Simulation summary

A self-trapped electron polaron in Cu<sub>2</sub>S<sub>3</sub>SeSnZn [P1, triclinic] was studied in DFT (r2SCAN) (remark: no self-trapped carrier was found), where its energy gain upon self-trapping equals 0.00 eV.
Within DFT (r2SCAN), a self-trapped hole polaron in ordered Ga<sub>0.25</sub>Al<sub>0.75</sub>N [P-43m, cubic] (remark: no self-trapped carrier was found) is found to have an energy gain upon self-trapping of 0.00 eV.
A self-trapped hole polaron in ordered Mg<sub>0.75</sub>Zn<sub>0.25</sub>O [Pmmm, orthorhombic] was studied in DFT (r2SCAN), where its energy gain upon self-trapping equals 0.35 eV, its trap level above the valence band edge equals 1.10 eV and its strain energy of the distorted lattice equals 0.75 eV.
A self-trapped electron polaron in ordered Mg<sub>0.5</sub>Zn<sub>0.5</sub>Se [P3m1, trigonal] was studied in r2SCAN+rVV10 (remark: no self-trapped carrier was found), where its energy gain upon self-trapping equals 0.00 eV.
A self-trapped hole polaron in AsF<sub>6</sub>Li [R-3, rhombohedral] was studied in DFT (r2SCAN), where its energy gain upon self-trapping equals 1.85 eV, its trap level above the valence band edge equals 4.66 eV, its strain energy of the distorted lattice equals 2.81 eV and its hopping energy barrier E<sub>hop</sub> equals 0.19 eV.
Within DFT (r2SCAN), a self-trapped electron in Rb2PdF6 [Fm-3m] is found to have an energy gain upon self-trapping of 1.33 eV, a trap level below the conduction band edge of 2.80 eV and a strain energy of the distorted lattice of 1.47 eV.
Within DFT (r2SCAN), a self-trapped hole polaron in orthorhombic BiO<sub>4</sub>V is found to have an energy gain upon self-trapping of 0.15 eV, a trap level above the valence band edge of 1.41 eV and a strain energy of the distorted lattice of 1.26 eV.
A self-trapped hole in KLaTe2 [R-3m] was studied in r2SCAN+rVV10 (remark: no self-trapped carrier was found), where its energy gain upon self-trapping equals 0.00 eV.
A self-trapped electron polaron in ordered Cd<sub>0.5</sub>Zn<sub>0.5</sub>Se [P3m1, trigonal] was studied in r2SCAN+rVV10 (remark: no self-trapped carrier was found), where its energy gain upon self-trapping equals 0.00 eV.
Within r2SCAN+rVV10, a self-trapped electron polaron in ordered AgGa<sub>0.5</sub>Al<sub>0.5</sub>Se<sub>2</sub> [I-4, tetragonal] (remark: no self-trapped carrier was found) is found to have an energy gain upon self-trapping of 0.00 eV.
A self-trapped electron polaron in triclinic BiNbO<sub>4</sub> was studied in DFT (r2SCAN), where its energy gain upon self-trapping equals 0.24 eV, its trap level below the conduction band edge equals 0.79 eV and its strain energy of the distorted lattice equals 0.55 eV.
A self-trapped hole polaron in As<sub>2</sub>Rh [P2<sub>1</sub>/c, monoclinic] was studied in DFT (r2SCAN) (remark: no self-trapped carrier was found), where its energy gain upon self-trapping equals 0.00 eV.
Within r2SCAN+rVV10, a self-trapped hole polaron in SSr<sub>3</sub>Te<sub>2</sub> [I4/mmm, tetragonal] (remark: no self-trapped carrier was found) is found to have an energy gain upon self-trapping of 0.00 eV.
A self-trapped hole in Hg2ZnTe3 [Cc] was studied in r2SCAN+rVV10 (remark: no self-trapped carrier was found), where its energy gain upon self-trapping equals 0.00 eV.
A self-trapped hole polaron in GePdS<sub>2</sub>Se [C2/m, monoclinic] was studied in r2SCAN+rVV10 (remark: no self-trapped carrier was found), where its energy gain upon self-trapping equals 0.00 eV.
A self-trapped hole polaron in ordered Mg<sub>0.5</sub>Cd<sub>0.5</sub>Se [P3m1, trigonal] was studied in r2SCAN+rVV10 (remark: no self-trapped carrier was found), where its energy gain upon self-trapping equals 0.00 eV.
A self-trapped hole in K4GeSe4 [P-43n] was studied in r2SCAN+rVV10, where its energy gain upon self-trapping equals 0.50 eV, its trap level above the valence band edge equals 1.30 eV and its strain energy of the distorted lattice equals 0.80 eV.
A self-trapped electron in stannite Cu2ZnGeSe4 [I-42m] was studied in DFT (r2SCAN) (remark: no self-trapped carrier was found), where its energy gain upon self-trapping equals 0.00 eV.
Within r2SCAN+rVV10, a self-trapped electron polaron in spinel CdSc<sub>2</sub>Se<sub>4</sub> (remark: no self-trapped carrier was found) is found to have an energy gain upon self-trapping of 0.00 eV.
A self-trapped electron polaron in IrS<sub>2</sub> [Pnma, orthorhombic] was studied in DFT (r2SCAN) (remark: no self-trapped carrier was found), where its energy gain upon self-trapping equals 0.00 eV.
A self-trapped hole polaron in O<sub>12</sub>S<sub>3</sub>Sn<sub>2</sub> [P-1, triclinic] was studied in r2SCAN+rVV10, where its energy gain upon self-trapping equals 1.07 eV, its trap level above the valence band edge equals 2.51 eV, its strain energy of the distorted lattice equals 1.44 eV and its hopping energy barrier E<sub>hop</sub> equals 0.48 eV.
Within DFT (r2SCAN), a self-trapped hole polaron in CdN<sub>3</sub>O<sub>6</sub>Tl [R3, rhombohedral] is found to have an energy gain upon self-trapping of 0.70 eV, a trap level above the valence band edge of 1.93 eV, a strain energy of the distorted lattice of 1.23 eV and a hopping energy barrier E<sub>hop</sub> of 0.22 eV.
Within r2SCAN+rVV10, a self-trapped hole polaron in chalcopyrite AgInSe<sub>2</sub> (remark: no self-trapped carrier was found) is found to have an energy gain upon self-trapping of 0.00 eV.
Within r2SCAN+rVV10, a self-trapped electron polaron in Ag<sub>3</sub>S<sub>4</sub>Ta [P-43m, cubic] (remark: no self-trapped carrier was found) is found to have an energy gain upon self-trapping of 0.00 eV.